DFT results

a parallel bilayer of CdI2-type ZnI2 in AbC BcA stacking, sites lettered from the bottom, anions in capitals by r2SCAN+rVV10 (remark: rough, as the fitted sliding curve is poor) -> ω$_{shear}$ (rigid layers) 11.3 cm^-1
Hf$_{2}$Si$_{2}$O$_{5}$N$_{2}$ in the amorphous state, reaction Hf-O + H2 → Hf-H + H-O of one molecule with one Hf-O bond, mean over 3 typical bonds by r2SCAN+rVV10 (remark: barely checked against measurements; a learned potential made the glass; probably about 0.2 eV too low, to judge by coupled cluster on molecules; the search is unsure in glasses with a metal; at some sites the attacked bond doesn't fully break) -> transition-state energy relative to the gas-phase molecule and pristine glass 2.03 eV
a single Fe adatom at a B step (with a triangular microfacet) of Pd(111) by transition-state theory on r2SCAN+rVV10 with PBEsol's prefactor (remark: this method missed its lab check on barriers; the adatom is metastable, as it's lower once it enters or rearranges the surface; the slab's magnetism may be an artefact) -> hopping rate per path along the step edge, at its foot, at 25 °C 150000 s⁻¹, hopping rate per path along the step edge, at its foot, at 100 °C 4.1e+06 s⁻¹, hopping rate per path along the step edge, at its foot, at 250 °C 1.9e+08 s⁻¹, hopping rate per path along the step edge, at its foot, at 400 °C 1.5e+09 s⁻¹
gallium(III) arsenide, complex formed by an arsenic-on-gallium antisite and a substitutional boron impurity at the gallium site (As$_{Ga}$–B$_{Ga}$), charge +1, spin 1/2, about Cs symmetry by HSE06 hybrid DFT -> combined contribution of all arsenic atoms to the net spin magnetisation 0.85 electrons, combined contribution of all boron atoms to the net spin magnetisation 0.03 electrons, combined contribution of all gallium atoms to the net spin magnetisation 0.13 electrons
amorphous In-Zn oxide (In:Zn = 5:1), In atom (bonded to 6 O; 3.73 Å from the defect) at interstitial H (charge -1; as H on metal; nearest metals In at 1.8 Å, In at 1.9 Å, In at 2.1 Å, Zn at 3.1 Å and In at 3.4 Å) by HSE06 on r2SCAN geometries (remark: such values missed their lab check, which had only other elements; a learned potential made the glass; the structure isn't a minimum in HSE06; usually not the lowest form at this charge; the sign means little, as η is near 1) -> ¹¹⁵In nuclear quadrupole coupling constant (C_Q) 171 MHz
alpha-aluminium oxide, complex formed by a substitutional magnesium impurity at the aluminum site and a substitutional magnesium impurity at the aluminum site (Mg$_{Al}$–Mg$_{Al}$), charge 0, spin 1, about Ci symmetry, nucleus: Al with 6 O at 1.83 to 2.01 Å, 1.84 Å from the atom with the most spin, mean of 2 alike by DD-PBE0 on HSE06 geometries (remark: the isotropic part lacks core polarization) -> a$_{iso}$(²⁷Al) -12.5 MHz, ²⁷Al anisotropic hyperfine constant b (A∥ = a + 2b) 0.65 MHz
amorphous-phase Ti$_{60}$Si$_{15}$N$_{25}$, melt-quenched by DFT (PBEsol) (remark: a learned potential made the glass) -> N(E$_{F}$) 0.66 states/(eV atom)
indium-doped wurtzite Zn$_{0.67}$Mg$_{0.33}$O (4.17% of the cation sites) with 2.08% compensating cation vacancies, stress-free, one quasi-random Zn29Mg16In2O48 cell by r2SCAN+rVV10 -> effective coordination number around Zn 4.0, average length of bonds to Zn 1.970 Å, effective coordination number around Mg 4.0, average length of bonds to Mg 1.967 Å, effective coordination number around In 4.1, average length of bonds to In 2.084 Å
amorphous oxide with a metal composition of In:Ga:Zn = 1:3:6, H atom (of a hydroxyl; nearest O at 0.971 and 2.60 Å; its O has Ga at 1.93 Å (which has 4 O), Zn at 2.09 Å (4 O)) at interstitial H (charge +1; as a hydroxyl; nearest metals Ga at 2.5 Å, Zn at 2.6 Å, In at 3.0 Å, Zn at 3.0 Å and Zn at 3.1 Å) by HSE06 on r2SCAN geometries (remark: such values missed their lab check, which had only other elements; a learned potential made the glass) -> ²H quadrupole coupling constant C_Q 0.289 MHz, electric field gradient asymmetry parameter 0.04
Mo(110), with half a layer of O in threefold hollows (2×1), N atom (in C12H30HfN3; bonded to 2 C and Hf; one of 3 alike) of reacted Hf(NEt2)4 (split into C12H30HfN3 (on O) and C4H10N (on Mo)), coverage 0.55 per nm² by r2SCAN ΔSCF on r2SCAN+rVV10 geometries (remark: not checked against measurements; other products may be lower) -> core-level N 1s binding-energy shift (relative to N bonded to 2 C and Hf in gaseous Hf(NEt2)4, after adding the adsorbate-free surface's work function) -0.02 eV, initial-state part of the N 1s shift (relative to N bonded to 2 C and Hf in gaseous Hf(NEt2)4, after adding the adsorbate-free surface's work function) 1.56 eV, final-state (screening) part of the N 1s shift (relative to N bonded to 2 C and Hf in gaseous Hf(NEt2)4, after adding the adsorbate-free surface's work function) -1.58 eV
β-ZrF4(100), reaction Zr(N2H4)* + N2H4(g) → Zr(N2H4)2* at a top Zr atom (originally bonded to 6 F), 1.54 nm² cell by r2SCAN+rVV10 (remark: not checked against measurements; a state may be metastable) -> ΔE of ligand uptake -1.18 eV
bilayer of WSiGeN4 (N-Si-N-W-N-Ge-N from the bottom) in AbBcBbA BaAcAaB stacking, sites lettered from the bottom, anions in capitals by optB86b-vdW (remark: not checked against measurements) -> interlayer distance between facing atomic planes 2.831 Å, potential step (top vacuum minus bottom vacuum) -1074.7 mV, ω$_{shear}$ (rigid layers) 19.6 cm^-1, rigid-layer LBM frequency 27.3 cm^-1
GaN:Mn (P63mc, [Mn] = 1.2×10²¹ cm⁻³, 2.78% of Ga sites), periodic array of neutral dopants, at the undoped r2SCAN lattice, site symmetry 3m, no spin-orbit coupling by HSE06 on r2SCAN geometries (remark: not checked against measurements) -> host-core-aligned shift of the valence band maximum (VBM) with doping -0.083 eV, unfolded weight at the valence band edge E$_{v}$ 79 %, fraction of the valence band edge state on manganese 1.3 %, minority-minus-majority spin splitting of the valence band maximum (VBM) 0.057 eV, ΔE$_{C}$ on doping (host-core aligned) 0.049 eV, band-unfolding weight of the CBM state 99 %
gas-phase ion-pair formation e⁻ + TiPh(OMe)3 → TiPh(OMe)2⁺ (rearranged) + OCH3⁻ + e⁻ by ωB97M-V//ωB97X-D3(BJ) (remark: not checked against measurements) -> 0 K thermochemical threshold energy 9.12 eV
α-cristobalite SiO2(101) with 4.9 single silanols per nm², band of the O-H stretch of weakly hydrogen-bonded OH bonded to Si (the higher in wavenumber of 2 such; one mode per cell) at the reacting site before the step Mg-O-H* + Hf(NMe2)4 → Mg-O-Hf(NMe2)3* + HNMe2 (earlier: MgCp2 binds at O-H and loses Cp as CpH, then H2O replaces the grafted group's Cp with OH, releasing CpH), 1.6 nm² cell by rev-vdW-DF2 (remark: such values missed their lab check in r2SCAN+rVV10; other bonds also changed, which the equation doesn't show) -> harmonic frequency 3533 cm^-1
rutile titania, complex formed by a substitutional gallium impurity at the titanium site and an oxygen vacancy (Ga$_{Ti}$–V$_{O}$), charge 0, spin 1/2, about C1 symmetry, nucleus: O with 3 Ti at 1.86 to 2.01 Å, 2.01 Å from the atom with the most spin by DD-PBE0 on HSE06 geometries (remark: the defect's images may have set the spin's place; the sign means little, as η is near 1) -> C$_{Q}$(¹⁷O) -1.18 MHz